DFT results

With DFT-PBEsol, we obtain for the (100) surface of HfZrZn4 [Immm] (8.5 Å film) a surface energy of 1.88 J m-2.
Calculations on ZrCuGa [P-6m2] with DFT-PBEsol yield a compression modulus of 135 GPa.
With DFT-HSE06, we obtain for CsBaIrH6 [F-43m, no. 216] a theoretical band gap of 4.13 eV.
With HISS, we obtain for the (11-20) face of MgLa2HfO6 [R-3, no. 148] (8.6 Å thick film) (remark: doubtful: it includes the strain energy of another functional's geometry) a surface energy of 1.21 J m-2.
With DFT-HSE06, we obtain for a Cu_Fe center in D019 Fe3Ga (1-in-18 replacement) (remark: doubtful: it includes the strain energy of another functional's geometry) a substitution energy of -0.13 eV.
Calculations on Co2Pd2Ni [R3m, no. 160] with DFT-PBEsol yield a total magnetic moment per atom of 0.92 μ_B/atom.
With PET-MAD-S 1.6 (machine-learned potential), we obtain for Sc5Se4S [I4/m, no. 87] a volume per atom of 19.7 Å³ per atom.
Calculations on the (10-10) face of Au5Cu [P-62m, no. 189] (17.0 Å thick film) with WC yield a work function φ of 5.08 eV.
With DFT (LDA), we obtain for a Ge_C center (site 6 of 6) in Ta2NbSi3C6 [P3m1, no. 156] (1-in-24 replacement) (remark: doubtful: it includes the strain energy of another functional's geometry) a substitution energy of 2.79 eV.
Calculations on PdCu3 [P6_3/mmc, no. 194] with r²SCAN+D3(BJ) yield a ΔEf of -0.09 eV atom⁻¹.
Calculations on the (11-20) face of YScCu2Ga2 [P-3m1, no. 164] (6.4 Å thick film) with HSE12 yield a N(E) within ~0.2 eV of EF of 0.487 states/eV per atom.
Calculations on Ta substituting for Zr (site 4 of 4) in Sr4Zr4O11 [P1] (1 in 8) with DFT-r2SCAN yield a substitution energy of 2.58 eV.